Q: What does r²SCAN molecular dynamics give for a PKA on the O sublattice of InGaZnO$_{4}$ (layered, ordered Ga/Zn sites, lattice constants b < a < c, 3 In + 1 Zn neighbours, 182 atoms, T = 0 K, PKA direction ≈3° from [100], 60° from the nearest bond direction, impact parameter 0.9 Å on the In atom 3.9 Å along the path)?
A: The peak kinetic energy of any non-PKA atom (11.9 eV recoil) is 0.7 eV, the peak kinetic energy of any non-PKA atom (13.1 eV recoil) is 0.8 eV and the peak kinetic energy of any non-PKA atom (14.3 eV recoil) is 1.0 eV.

Q: What does HSE06 give for $\mathrm{C_{O}}$-$\mathrm{Cl_{O}}$ in monoclinic ZrO$_{2}$ in P2$_{1}$/c, #14 (charge -2, spin 1/2, on the O site with 4 Zr at a mean 2.21 Å and the O site with 3 Zr at a mean 2.09 Å, about C1 symmetry, nucleus: Zr with 7 O at 2.06 to 2.29 Å, 5.55 Å from the atom with the most spin)?
A: The atomic spin population (Voronoi partitioning) is 0.005 electrons, the s-projected spin magnetization within the atom's PAW sphere is 0.001 electrons and the atomic d spin population ρ$_{d}$ (PAW sphere) is 0.004 electrons.

Task: estimate the HSE06 ΔSCF on r²SCAN+rVV10 geometries result for a C atom (bonded to 3 H and C) of intact adsorbed EtOH on clean β-Si$_{3}$N$_{4}$(10$\bar{1}$0) slab (0.76 nm⁻² coverage) (remark: not checked against measurements; a bond of the surface opens).
Answer: ΔBE(C 1s) relative to the C bonded to 3 H and C in gaseous C2H5OH 0.56 eV

Task: estimate the HSE06 on r²SCAN geometries result for Pt interstitial at the Lomer dislocation in Si in Fd$\bar{3}$m, #227 (Burgers vector 1/2⟨110⟩, line along ⟨110⟩, glide plane (001), core structure: 5/7 ring, one defect per 15.4 Å of line) (remark: the same calculation in r2SCAN missed its lab check; the crystal between the cell's cores is strongly sheared).
Answer: E$_{b}$ to the dislocation (q = 0, E$_{b}$ > 0 attractive) 1.47 eV

Q: What does r2SCAN give for the $\mathrm{He_{i}}$ defect in TiAlN$_{2}$ in I4$_{1}$/amd, #141 (a further low-energy site, He surrounded by 1 Al and 2 N, offset 0.95 Å from the closest undisplaced Al position) (remark: not checked against measurements)?
A: The ΔE vs. r2SCAN ground-state interstitial site (He coordinated by 2 Ti + 4 N + 2 Al), excl. ZPE is 0.01 eV.

Task: estimate the r²SCAN+rVV10 result for initially clean Al(100) after adsorption of 18.9 S atoms per nm² (cell area 1.27 nm²) (remark: a rebuilt layer, which a real surface needn't reach; from a provisional projection).
Answer: initial (pre-modification) average ICOHP of the surviving Al–Al back bonds of a lifted surface Al that gains 4 S from the added atoms -2.58 eV and ⟨ICOHP⟩ of intact backbonds to Al after modification (lifted surface Al bound to 4 added S) -0.39 eV

Task: estimate the PBEsol ΔSCF on r²SCAN+rVV10 geometries result for a Cl atom (bonded to Hf; one of 2 alike) of intact adsorbed HfCl4 on aminated monoclinic HfO$_{2}$(001) (bridging NH$_{2}$: 3.8 nm⁻², bridging OH: 3.8 nm⁻²) (0.95 nm⁻² coverage) (remark: not checked against measurements; the surface is metastable, as it has a lower form).
Answer: ΔBE(Cl 2p3/2) vs. Cl bonded to Hf in HfCl$_{4}$(g) -2.98 eV

Q: What does HSE06 give for $\mathrm{C_{O}}$-$\mathrm{H_{i}}$ in HfZrO$_{4}$ in Pc, #7 (O site, CN = 1 Hf + 2 Zr, ⟨d⟩ = 2.11 Å, M = 0 μB (q = +3) and 1 μB (q = +2), metastable geometry for q = +2) (remark: it has rearranged away from the named sites; one charge is never the lowest (negative U))?
A: The (+3/+2) CTL above the VBM is 3.11 eV and the (+3/+2) CTL below the CBM is 2.50 eV.

Q: What does HSE06 give for N substituting for O, with F added, near the a-Al$_{2}$O$_{3}$/a-InGaZnO$_{4}$ interface (in the amorphous InGaZnO$_{4}$, 6.5 Å away from interface 1) (remark: one site in one model; includes a wider rearrangement of the stack; a lower state of another sort isn't counted; an unsure charge correction; its depth differs with its charge; not checked against measurements)?
A: The F binding energy at fixed charge state q = +5 (free-atom reference, positive = bound) is 3.02 eV.

Task: estimate the r²SCAN+rVV10 result for the reaction O-GaMe2* + MeNH2 → O-GaMe(NHMe)* + CH4 (co-reactant's ligand exchange; following O-H* + GaMe3 → O-GaMe2* + CH4; the grafted Ga is bonded to one O and one OH of the surface) on (101) surface of α-cristobalite SiO$_{2}$ with 4.9 Q³ silanols per nm² (simulation cell of area 1.63 nm²) (remark: charges from the smooth valence density).
Answer: Bader charge on the reacting O atom in the transition state -1.51 e, Bader charge on the reacting Ga atom in the transition state 1.61 e, Bader charge on the reacting C atom in the transition state -0.50 e and Bader charge on the reacting N atom in the transition state -1.31 e

Task: estimate the PBEsol on HSE06 geometries result for B on N's site next to Mg on B's site in h-BN in P63/mmc (at the measured lattice, charge +2, spin 1/2, about Cs symmetry, nucleus: B with 3 N at 1.44 to 1.47 Å, 2.66 Å from the atom with the most spin, mean of 2 alike).
Answer: isotropic ¹¹B hyperfine coupling constant 4.79 MHz, ¹¹B anisotropic hyperfine constant b (A∥ = a + 2b) 0.77 MHz, ¹¹B quadrupolar coupling constant C$_{Q}$ 3.46 MHz and atomic spin population (Voronoi partitioning) 0.005 electrons

Task: estimate the r2SCAN result for an O vacancy holding one H in amorphous Sn-Zn oxide (Sn:Zn = 1:2) (per-site values, averaged) (remark: a learned potential made the glass; not checked against measurements).
Answer: insertion energy per H into the vacancy from H$_{2}$ gas, empty charge state 0, filled charge state +1, E$_{F}$ = CBM (negative means favourable) -0.28 eV and insertion energy per H into the vacancy from H$_{2}$ gas, empty charge state +2, filled charge state +1, E$_{F}$ = CBM (negative means favourable) -0.51 eV